Computed values

Calculations on the reaction O-H* + O-Sn(NMe2)3* → (O)2Sn(NMe2)2* + HNMe2 (later ligand exchange; following O-H* + Sn(NMe2)4 → O-Sn(NMe2)3* + HNMe2; the grafted Sn is bonded to two O of the surface) on a-InGaZnO4 with 6.9 OH/nm² (surface cell area 1.16 nm²) with r2SCAN+rVV10 (remark: one patch of a glass that a learned potential made; other bonds change too) yield a zero-point correction to ΔE_rxn, to the separated products of 0.01 eV.
Calculations on gaseous NbCl4(NHMe) (name: tetrachloro(methylamido)niobium) with binary-encounter-Bethe (BEB) theory on Hartree-Fock orbitals with an ωB97M-V threshold (remark: not checked against measurements; Hartree-Fock's electronic state may differ from DFT's) yield a ⟨σ_ion v⟩ for Maxwellian electrons at kT_e = 2 eV of 3e-16 m³/s, a ⟨σ_ion v⟩ for Maxwellian electrons at kT_e = 3 eV of 3e-15 m³/s, a ⟨σ_ion v⟩ for Maxwellian electrons at kT_e = 5 eV of 2.3e-14 m³/s and a ⟨σ_ion v⟩ for Maxwellian electrons at kT_e = 10 eV of 1.3e-13 m³/s.
Calculations on YRu2P2 (I4/mmm) (after r2SCAN structural relaxation) with r2SCAN meta-GGA yield an average Fermi velocity of 6.09 ×10⁵ m/s.
With r2SCAN meta-GGA, we obtain for Zr_Ta in a-Ta36Si14N50 (averaged over the different sites) (remark: not checked against measurements; a learned potential made the glass; only 1 site gave a value) an E_sub (vs. bulk Zr and bulk Ta) of -0.72 eV.